First-principles data

At the DD-PBE0 on HSE06 geometries level, a complex of C on a lattice site and Cr in an interstitial position in diamond cubic silicon (charge 0, spin 2, about Cs symmetry, nucleus: Si with 4 Si at 2.31 to 2.39 Å and 1 Cr at 2.57 Å, 2.57 Å from the atom with the most spin) shows a local spin population from Voronoi analysis of 0.036 electrons.